Computed values

Task: estimate the r2SCAN result for S on the Ni site at the (011) twin boundary in MnP-type NiSi (substitutional at a Ni site 2.8 Å from the GB plane, one solute per 0.66 nm²) (remark: not checked against measurements).
Answer: solute segregation energy, referenced to a substitutional site in bulk NiSi (negative values favour segregation) -0.27 eV

Task: estimate the r2SCAN+rVV10 result for the reaction NH3(g) → NH2* + H* (dissociative adsorption) at the two atoms of one dimer (bare Ge and bare Ge) on 2×1-reconstructed Si(001), otherwise H-terminated (lateral cell area of 2.36 nm²) (remark: this method missed its lab check on barriers).
Answer: forward reaction barrier from the adsorbed state 1.19 eV, TS energy vs. separated reactants 0.03 eV and activation energy of the reverse reaction 1.28 eV